DFT results

Sr2Sb2O2Se3 (C2/c, no. 15), gap: HSE06, wavelength: 589, thickness: 500 | r²SCAN with spin-orbit coupling, by independent particles and with the shift to HSE06's gap | difference in optical absorption threshold between polarizations including spin-orbit interaction: 0.78 eV | maximum theoretical photovoltaic efficiency of a 500 nm thick absorber layer including spin-orbit coupling: 27.9 % | high-frequency dielectric constant in the independent-particle approximation with spin-orbit coupling: 9.26
Ge2As2Se5 (P-3m1), gap: HSE06, wavelength: 589, thickness: 500 | r²SCAN with spin-orbit coupling, by independent particles and with the shift to HSE06's gap | difference in optical absorption threshold between polarizations including spin-orbit interaction: 0.10 eV | absorption coefficient at 589 nm with SOC: 102.96 per μm | maximum theoretical photovoltaic efficiency of a 500 nm thick absorber layer including spin-orbit coupling: 20.9 % | high-frequency dielectric constant in the independent-particle approximation with spin-orbit coupling: 38.59
Sr4SnTe5 (Imm2, no. 44), gap: HSE06, wavelength: 589, thickness: 500 | r²SCAN with spin-orbit coupling, by independent particles and with the shift to HSE06's gap | difference in optical absorption threshold between polarizations including spin-orbit interaction: 1.43 eV | maximum theoretical photovoltaic efficiency of a 500 nm thick absorber layer including spin-orbit coupling: 31.3 % | high-frequency dielectric constant in the independent-particle approximation with spin-orbit coupling: 7.85
HfZrO2Se2 (R3), gap: HSE06, wavelength: 589, thickness: 500 | r²SCAN with spin-orbit coupling, by independent particles and with the shift to HSE06's gap | difference in optical absorption threshold between polarizations including spin-orbit interaction: 0.01 eV | absorption coefficient at 589 nm with SOC: 0.00 per μm | maximum theoretical photovoltaic efficiency of a 500 nm thick absorber layer including spin-orbit coupling: 1.5 % | high-frequency dielectric constant in the independent-particle approximation with spin-orbit coupling: 7.42 | Abbe number including spin–orbit coupling: 13.6